First-principles data

formula; case; functional; remark; shortest K–N bond length, q = +3 [angstrom]; distance of the K atom from the lattice site, charge +3 [angstrom]; shortest K–N bond length, q = +1 [angstrom]; distance of the K atom from the lattice site, charge +1 [angstrom]; shortest K–N bond length, q = 0 [angstrom]; distance of the K atom from the lattice site, charge 0 [angstrom]
wurtzite indium mononitride; K_In; hybrid DFT (HSE06); this charge state isn't settled; 2.49; 0.81; 2.49; 0.10; 2.50; 0.10